Computed values

wurtzite AlN with Mg on 12.5% of the cation sites and Hf on 12.5% of the cation sites, with the dopants filling whole columns along c, stress-free, Al36Mg6Hf6N48 cell, single domain
functional: r2SCAN+rVV10
remark: this method missed its lab check
d33: 10.3 pm/V
d31: -4.0 pm/V
d15: -2.5 pm/V
effective d33,f of a film clamped by its substrate, along c: 7.08 pm/V

Pca2_1 Hf0.5Zr0.5O2:(La,Ti) with 6.25% La and 3.12% Ti on the cation sublattice and 1.56% charge-compensating V_O on the O sublattice, stress-free, one quasi-random Zr15Hf14La2TiO63 cell, single domain, axis 1 the long one and 3 along the polarization as counted from fluorite
functional: r²SCAN
remark: not checked against measurements
d33: -2.1 pm/V
d31: -6.4 pm/V
d32: -2.5 pm/V
d15: -6.8 pm/V
d24: 7.5 pm/V
effective d33,f of a film clamped by its substrate, along c: -4.49 pm/V

wurtzite AlN with B on 16.7% of the cation sites, with the dopants filling whole columns along c, stress-free, Al40B8N48 cell, single domain
functional: r²SCAN
remark: the same calculation in r2SCAN+rVV10 missed its lab check
d33: 4.6 pm/V
d31: -1.8 pm/V
d15: -1.2 pm/V
effective d33,f of a film clamped by its substrate, along c: 3.52 pm/V

wurtzite Al0.75Sc0.25N with substitutional Zn (4.17% of cations) and substitutional O (4.17% of anions), stress-free, one quasi-random Al34Sc12Zn2N46O2 cell, single domain
functional: r²SCAN
remark: the same calculation in r2SCAN+rVV10 missed its lab check
d33: 14.0 pm/V
d31: -5.3 pm/V
d15: -2.7 pm/V
effective d33,f of a film clamped by its substrate, along c: 8.73 pm/V

polar o-Hf0.5Zr0.5O2 co-doped on the cation sublattice with Ca (6.25%) and Nb (12.5%), stress-free, one quasi-random Hf13Zr13Nb4Ca2O64 cell, single domain, axis 1 the long one and 3 along the polarization as counted from fluorite
functional: HSE06
remark: not checked against measurements
d33: -2.4 pm/V
d31: -7.0 pm/V
d32: -2.0 pm/V
d15: -4.0 pm/V
d24: 10.8 pm/V
effective d33,f of a film clamped by its substrate, along c: -4.69 pm/V

polar o-ZrO2 (Pca2_1) with a cation sublattice that is 12.5% V and 3.12% vacant, the vacancies compensating the V, stress-free, one quasi-random Zr27V4O64 cell, single domain, axis 1 the long one and 3 along the polarization as counted from fluorite
functional: r2SCAN+rVV10
remark: not checked against measurements; uncertain, as one strain is very soft
d33: -2.1 pm/V
d31: -3.3 pm/V
d32: -3.8 pm/V
d15: -5.2 pm/V
d24: 13.6 pm/V

Mg and Hf co-doped wurtzite GaN (8.33% and 8.33% of cation sites, respectively), stress-free, one quasi-random Ga40Mg4Hf4N48 cell, single domain
functional: HSE06
remark: the same calculation in r2SCAN+rVV10 missed its lab check
d33: 5.3 pm/V
d31: -2.2 pm/V
d15: -3.1 pm/V
effective d33,f of a film clamped by its substrate, along c: 3.82 pm/V

wurtzite Zn0.67Mg0.33O with S on 2.08% of the anion sites, stress-free, one quasi-random Zn32Mg16O47S cell, single domain
functional: PBEsol
remark: the same calculation in r2SCAN+rVV10 missed its lab check
d33: 14.9 pm/V
d31: -6.9 pm/V
d15: -11.4 pm/V
effective d33,f of a film clamped by its substrate, along c: 7.47 pm/V

polar orthorhombic (Pca21) Hf0.5Zr0.5O2 with V on 12.5% of the cation sites and compensating vacancies on 3.12% of the cation sites, stress-free, one quasi-random Zr14Hf13V4O64 cell, single domain, axis 1 the long one and 3 along the polarization as counted from fluorite
functional: PBEsol
remark: not checked against measurements; uncertain, as one strain is very soft
d33: 0.3 pm/V
d31: -109.6 pm/V
d32: -3.4 pm/V
d15: -118.6 pm/V
d24: 12.1 pm/V

Ga0.75Sc0.25N (wurtzite), B content 12.5% of cation sites, stress-free, one quasi-random Ga30Sc12B6N48 cell, single domain
functional: LDA
remark: the same calculation in r2SCAN+rVV10 missed its lab check
d33: 14.5 pm/V
d31: -5.5 pm/V
d15: -2.4 pm/V
effective d33,f of a film clamped by its substrate, along c: 8.97 pm/V

w-Al0.83Sc0.17N with 6.25% O on the anion sublattice and 2.08% compensating vacancies on the cation sublattice, stress-free, one quasi-random Al39Sc8N45O3 cell, single domain
functional: r2SCAN+rVV10
remark: this method missed its lab check
d33: 12.4 pm/V
d31: -4.5 pm/V
d15: -2.6 pm/V
effective d33,f of a film clamped by its substrate, along c: 8.26 pm/V

Ga0.75Sc0.25N (wurtzite), Al content 8.33% of cation sites, stress-free, one quasi-random Ga32Sc12Al4N48 cell, single domain
functional: r2SCAN+rVV10
remark: this method missed its lab check
d33: 9.4 pm/V
d31: -3.8 pm/V
d15: -3.3 pm/V
effective d33,f of a film clamped by its substrate, along c: 6.00 pm/V

wurtzite AlN with In on 8.33% of the cation sites, with the dopants confined to every second basal plane, stress-free, Al44In4N48 cell, single domain
functional: r2SCAN+rVV10
remark: this method missed its lab check
d33: 5.0 pm/V
d31: -2.2 pm/V
d15: -3.0 pm/V
effective d33,f of a film clamped by its substrate, along c: 3.80 pm/V

cation–anion codoped Pca2₁ Hf0.5Zr0.5O2 (Gd on 6.25% of cation sites, F on 3.12% of anion sites), stress-free, one quasi-random Hf15Zr15Gd2O62F2 cell, single domain, axis 1 the long one and 3 along the polarization as counted from fluorite
functional: PBEsol
remark: not checked against measurements
d33: -2.3 pm/V
d31: -2.4 pm/V
d32: -2.4 pm/V
d15: -2.9 pm/V
d24: 8.7 pm/V
effective d33,f of a film clamped by its substrate, along c: -3.91 pm/V

Mg-substituted wurtzite Al0.67Sc0.33N, 6.25% on cation sites, with 2.08% of N sites vacant to compensate, stress-free, one quasi-random Al29Sc16Mg3N47 cell, single domain
functional: PBEsol
remark: the same calculation in r2SCAN+rVV10 missed its lab check
d33: 39.1 pm/V
d31: -13.4 pm/V
d15: -2.9 pm/V
effective d33,f of a film clamped by its substrate, along c: 18.20 pm/V

Sc-substituted polar orthorhombic ZrO2 with Sc on 6.25% of cation sites and 1.56% of the O sites vacant to compensate it, stress-free, one quasi-random Zr30Sc2O63 cell, single domain, axis 1 the long one and 3 along the polarization as counted from fluorite
functional: r²SCAN
remark: not checked against measurements
d33: -1.5 pm/V
d31: -3.2 pm/V
d32: -2.9 pm/V
d15: -3.3 pm/V
d24: 9.0 pm/V
effective d33,f of a film clamped by its substrate, along c: -3.29 pm/V

Mg and Sn co-doped wurtzite GaN (8.33% and 8.33% of cation sites, respectively), stress-free, one quasi-random Ga40Mg4Sn4N48 cell, single domain
functional: PBEsol
remark: the same calculation in r2SCAN+rVV10 missed its lab check
d33: 3.9 pm/V
d31: -1.9 pm/V
d15: -4.0 pm/V
effective d33,f of a film clamped by its substrate, along c: 2.83 pm/V

Pb-substituted polar orthorhombic Hf0.5Zr0.5O2 with Pb on 6.25% of cation sites and 3.12% of the O sites vacant to compensate it, stress-free, one quasi-random Hf15Zr15Pb2O62 cell, single domain, axis 1 the long one and 3 along the polarization as counted from fluorite
functional: r2SCAN+rVV10
remark: not checked against measurements
d33: -2.0 pm/V
d31: -2.7 pm/V
d32: -3.6 pm/V
d15: -2.8 pm/V
d24: 7.1 pm/V
effective d33,f of a film clamped by its substrate, along c: -3.97 pm/V

Pca2_1 ZrO2:(Gd,Ti) with 6.25% Gd and 3.12% Ti on the cation sublattice and 1.56% charge-compensating V_O on the O sublattice, stress-free, one quasi-random Zr29Gd2TiO63 cell, single domain, axis 1 the long one and 3 along the polarization as counted from fluorite
functional: LDA
remark: not checked against measurements; uncertain, as one strain is very soft
d33: -3.0 pm/V
d31: 0.7 pm/V
d32: -3.0 pm/V
d15: -0.6 pm/V
d24: 11.4 pm/V

polar orthorhombic (Pca21) ZrO2 with S on 6.25% of the anion sites, stress-free, Zr32O60S4 cell, single domain, axis 1 the long one and 3 along the polarization as counted from fluorite
functional: PBEsol
remark: not checked against measurements
d33: -3.5 pm/V
d31: 1.6 pm/V
d32: -7.1 pm/V
d15: -3.9 pm/V
d24: 12.1 pm/V
effective d33,f of a film clamped by its substrate, along c: -5.74 pm/V

Sr and Hf co-doped wurtzite GaN (25% and 25% of cation sites, respectively), stress-free, one quasi-random Ga24Sr12Hf12N48 cell, single domain
functional: r²SCAN
remark: the same calculation in r2SCAN+rVV10 missed its lab check; uncertain, as one strain is very soft
d33: 16.7 pm/V
d31: -6.4 pm/V
d15: -4.6 pm/V

Be and Ge co-doped wurtzite AlN (16.7% and 16.7% of cation sites, respectively), stress-free, one quasi-random Al32Be8Ge8N48 cell, single domain
functional: r2SCAN+rVV10
remark: this method missed its lab check
d33: 3.8 pm/V
d31: -1.5 pm/V
d15: -1.9 pm/V
effective d33,f of a film clamped by its substrate, along c: 2.98 pm/V

Be and Ti co-doped wurtzite AlN (12.5% and 12.5% of cation sites, respectively), stress-free, one quasi-random Al36Be6Ti6N48 cell, single domain
functional: r²SCAN
remark: the same calculation in r2SCAN+rVV10 missed its lab check
d33: 10.1 pm/V
d31: -3.5 pm/V
d15: -1.4 pm/V
effective d33,f of a film clamped by its substrate, along c: 7.17 pm/V

polar orthorhombic (Pca21) Hf0.5Zr0.5O2 with Ge on 9.38% of the cation sites, stress-free, one quasi-random Zr15Hf14Ge3O64 cell, single domain, axis 1 the long one and 3 along the polarization as counted from fluorite
functional: LDA
remark: not checked against measurements; uncertain, as one strain is very soft
d33: -2.8 pm/V
d31: -3.6 pm/V
d32: -2.0 pm/V
d15: -4.4 pm/V
d24: 14.3 pm/V